Simulation summary

Compound, Symmetry, System, Functional, Remark, Result
Rh, "Fm3̄m, #225", "decohesion at a (111) layer of rhenium atoms substituting for rhodium, 4.0 Re per nm² or 1 per 4 primitive cells of the plane, neutral cell, cut between atomic planes 2.19 Å apart", r2SCAN, not checked against measurements; r2SCAN probably overstates the clean faces' magnetism, change in the rigid work of separation per Re atom (from the pure crystal's) 0.69 eV; peak traction (in rigid separation) 37.7 GPa; relative change in the peak traction (from the pure crystal's) 9.1 %
θ-Al2O3, C2/m, "Ga on Al's site next to interstitial H, charge 0, spin 1/2, on the Al site with 4 O at a mean 1.77 Å, about C1 symmetry, nucleus: O with 3 Al at 1.77 to 1.88 Å, 2.22 Å from the atom with the most spin", DD-PBE0 on HSE06 geometries, this charge is never the stable one, isotropic ¹⁷O hyperfine coupling a -39.3 MHz; axial ¹⁷O hyperfine coupling b (A∥ = a + 2b) -6.76 MHz; quadrupole coupling eQVzz/h of ¹⁷O 2.99 MHz; net spin on the atom (in its Voronoi cell) 0.038 electrons
elementary step NH₃* → NH₂* + H* on C₂H₅-covered Ru(0001) with 5.9 preadsorbed C₂H₅ per nm², -, 1.02 nm² cell, r2SCAN+rVV10//rev-vdW-DF2, the same calculation in rev-vdW-DF2 missed its lab check on clean surfaces' barriers, "activation barrier from the adsorbed reactant 1.27 eV; reverse activation barrier from the separately adsorbed products 1.42 eV; energy of the transition state relative to the gas-phase reactant 0.65 eV; energy of the transition state less that on the clean surface, both relative to the gas 0.71 eV"
amorphous In-Ga-O with In:Ga = 1:5, -, "Ga atom (bonded to 5 O; 2.81 Å from the defect) at interstitial H (charge +1; as a hydroxyl; nearest metals Ga at 2.4 Å, Ga at 2.5 Å, Ga at 2.6 Å, In at 2.8 Å and Ga at 2.8 Å)", LAK on r2SCAN geometries, such values missed their lab check; a learned potential made the glass, quadrupole coupling C_Q of ⁷¹Ga -14.3 MHz